Calculated properties

formula, system, theory, remark, nuclear quadrupole coupling constant C_Q of ¹⁷O [MHz], EFG asymmetry parameter η
low-density a-InGaZnO4 (ρ = 4.75 g/cm³), "O atom (bonded to 1 In and 2 Ga; 2.76 Å from the defect) at an O vacancy holding one H (charge -1; as H on metal; the missing O was bonded to 2 In and 1 Ga; nearest metals Ga at 1.6 Å, In at 2.3 Å, Ga at 3.3 Å, In at 3.6 Å and In at 3.7 Å)", r2SCAN, "such values missed their lab check; a learned potential made the glass; metals trap two of the electrons, and in HSE06 such forms are almost never as stable as charge +1", 5.37, 0.37